{"compound": "Cd3 S4 Zn1", "space_group": "R3m, No. 160", "method": "HISS", "theoretical widest gap near the Fermi level [eV]": 2.746, "theoretical gap between filled and empty levels [eV]": 2.746}